DFT results

a free-standing (100) film of 6 cation layers cut from polar orthorhombic (Pca21) ZrO2, polar axis c, with 1 HCl taken up on each face per 26 Å² cell
functional: LDA on r2SCAN+rVV10 geometries
remark: not checked against measurements; sensitive to the arrangement of H
absolute electrostatic potential energy difference between the vacuum regions on either side of the slab: 0.00 eV

Pbcn Hf₀.₅Zr₀.₅O₂ (010) slab in vacuum (6 cation layers), indexed on a 4.9 × 5.7 × 5.2 Å cell, Hf and Zr in alternate planes, with 1 H2O taken up on each face per 26 Å² cell
functional: PBEsol on r2SCAN+rVV10 geometries
remark: not checked against measurements; it may have no barrier to the lower form; sensitive to the arrangement of H; only metastable
absolute electrostatic potential energy difference between the vacuum regions on either side of the slab: 0.39 eV

vacuum-separated HfO₂ (1̄01) slab containing 8 cation layers and constructed from the monoclinic structure (space group P21/c), with 1 NH3 taken up on each face per 35 Å² cell
functional: r2SCAN on r2SCAN+rVV10 geometries
remark: not checked against measurements; sensitive to the arrangement of H
absolute electrostatic potential energy difference between the vacuum regions on either side of the slab: 0.81 eV

free-standing rutile (P42/mnm) TiO₂(101) slab with 6 cation layers, 2×1 cell, with 5 HF taken up on each face per 50 Å² cell
functional: r2SCAN+rVV10
remark: not checked against measurements; some molecules are loosely bound and turn easily; sensitive to the arrangement of H
absolute electrostatic potential energy difference between the vacuum regions on either side of the slab: 0.00 eV
ionization potential change ΔI compared with the bare slab (bulk valence band top to vacuum level, both faces averaged): 0.72 eV

free-standing (100) film of 6 cation layers cut from body-centred tetragonal (P42/mnm) GaN, indexed on a 5.5 × 5.5 × 3.2 Å cell, 2×1 cell, with 2 H2O taken up on each face per 35 Å² cell
functional: PBEsol on r2SCAN+rVV10 geometries
remark: not checked against measurements; sensitive to the arrangement of H
absolute electrostatic potential energy difference between the vacuum regions on either side of the slab: 0.01 eV

free-standing α-Ga₂O₃ in the corundum structure (R3̄c, (0001) slab, thickness = 6 cation layers), indexed on a 5.0 × 5.0 × 13.4 Å cell, with 1 HF taken up on each face per 22 Å² cell
functional: r2SCAN+rVV10
remark: not checked against measurements; sensitive to the arrangement of H
absolute electrostatic potential energy difference between the vacuum regions on either side of the slab: 0.00 eV
ionization potential change ΔI compared with the bare slab (bulk valence band top to vacuum level, both faces averaged): 2.53 eV